Computed values

* adsorbate-free Co(0001) surface, ordered monolayer of the thiol C4H10S (R-SH → RS* + ½ H2, R = butyl), 3.81 molecules/nm², 1 per cell: rev-vdW-DF2 (remark: not checked against measurements; uncertain by about 0.2 μB) m_spin(coated FM slab) − m_spin(uncoated FM slab) -0.6 μB per molecule